First-principles data

Within DFT (r2SCAN), a SrMo4Re2Se8(010) slab [P-1] is found to have a surface energy of 0.45 J/m².
Within evGW0 from r2SCAN, LaGeTaO6 [P312] is found to have a least direct gap by evGW0 of 6.12 eV.
a Nb3GaSi5(03-32) slab [P3121] was studied in DFT (r2SCAN), where its work function equals 4.40 eV.
Within DFT (r2SCAN), Pt2Ti4N3 [P-3m1] is found to have a net moment of 0.00 μB per atom.